Simulation summary

Ti₃Nb₃Al₂C₄ (P3̄m1, No. 164), +2% biaxial strain in the (0001) plane, other dimensions held by DFT-r2SCAN => mean NN distance 2.291 Å, shortest Al–X distance (X in the first shell) 2.915 Å, distance from Al to its farthest first-shell neighbor 3.159 Å
Pb₂BiTaO₆ (I4/m, No. 87) by DFT (LDA) => directionally averaged hole effective mass (harmonic mean) 0.448 m₀